First-principles data

Task: estimate the r²SCAN result for WIr3 (#221).
Answer: D_calc 21.79 g/cm³, decomposition energy ΔE_d (compound minus competing phases) 77 meV atom⁻¹, atomization energy per atom 7.63 eV per atom and electronic density of states at the Fermi level N(E_F) 0.65 per eV per atom

Task: estimate the r²SCAN result for Ba3Er2O6 (R-3c).
Answer: D_calc 7.25 g/cm³ and decomposition energy ΔE_d (compound minus competing phases) 14 meV atom⁻¹

Q: What does r²SCAN+U give for FeF3 (P42/mnm)?
A: The D_calc is 3.67 g/cm³.
As measured, FeF3 (D0_12, R-3c) has a density of 3.52 g/cm³.

Q: What does r²SCAN+U give for LuCrF5 (P4/mmm)?
A: The D_calc is 3.80 g/cm³ and the decomposition energy ΔE_d (compound minus competing phases) is 102 meV atom⁻¹.

Q: What does r²SCAN+U give for BeCr3O6 (#4)?
A: The D_calc is 4.71 g/cm³, the decomposition energy ΔE_d (compound minus competing phases) is 7 meV atom⁻¹ and the electronic density of states at the Fermi level N(E_F) is 0.32 per eV per atom.

Task: estimate the r²SCAN+U result for ZnV2O4 (I41/a).
Answer: D_calc 5.16 g/cm³ and decomposition energy ΔE_d (compound minus competing phases) -60 meV atom⁻¹
In experiments on ZnV2O4 (spinel, Fd-3m), the density is 5.16 g/cm³ (X-ray density).

Task: estimate the r²SCAN+rVV10 result for Sr8Fe2P2S7 (#12).
Answer: D_calc 3.85 g/cm³, atomization energy per atom 4.83 eV per atom and electronic density of states at the Fermi level N(E_F) 0.097 per eV per atom

Q: What does r²SCAN+D4 give for ordered GeTe0.5Se0.5 (#26)?
A: The D_calc is 5.53 g/cm³ and the decomposition energy ΔE_d (compound minus competing phases) is 49 meV atom⁻¹.

Task: estimate the r²SCAN result for Rb2KAlF6 (#225).
Answer: D_calc 3.60 g/cm³, decomposition energy ΔE_d (compound minus competing phases) -25 meV atom⁻¹ and atomization energy per atom 4.57 eV per atom
Measurements on it find a density of 3.554 g/cm³ (elpasolite, single crystal, 293 K, X-ray density, single-crystal X-ray diffraction).

Task: estimate the r²SCAN+rVV10 result for Mn5Sb3O16 (#2).
Answer: D_calc 5.88 g/cm³, decomposition energy ΔE_d (compound minus competing phases) 26 meV atom⁻¹, atomization energy per atom 4.85 eV per atom and electronic density of states at the Fermi level N(E_F) 0.16 per eV per atom

Q: What does r²SCAN give for MnO (Pmn21)?
A: The D_calc is 4.45 g/cm³, the decomposition energy ΔE_d (compound minus competing phases) is 40 meV atom⁻¹ and the atomization energy per atom is 4.90 eV per atom.
When MnO (Fm-3m) is measured, the cohesive energy is 915.1 kJ/mol (enthalpy of atomisation at 298 K). When MnO (manganosite, Fm-3m) is measured, the density is 5.36 g/cm³ (specific gravity of mineral).

Task: estimate the r²SCAN result for NdHg5As2 (P4/nmm) (no spin).
Answer: D_calc 10.82 g/cm³ and electronic density of states at the Fermi level N(E_F) 0.302 per eV per atom

Task: estimate the r²SCAN result for Cu3ZnO4 (#7).
Answer: D_calc 6.58 g/cm³ and atomization energy per atom 3.98 eV per atom

Task: estimate the r²SCAN result for BaPtSn3 (I4mm).
Answer: D_calc 8.42 g/cm³, decomposition energy ΔE_d (compound minus competing phases) -64 meV atom⁻¹, atomization energy per atom 4.23 eV per atom and electronic density of states at the Fermi level N(E_F) 0.34 per eV per atom

Q: What does r²SCAN give for Mg3ZrCu2Hg2 (#99)?
A: The D_calc is 7.92 g/cm³, the atomization energy per atom is 2.60 eV per atom and the electronic density of states at the Fermi level N(E_F) is 0.45 per eV per atom.

Q: What does r²SCAN give for La2Os2O11 (#139)?
A: The D_calc is 5.83 g/cm³, the decomposition energy ΔE_d (compound minus competing phases) is 149 meV atom⁻¹ and the atomization energy per atom is 5.50 eV per atom.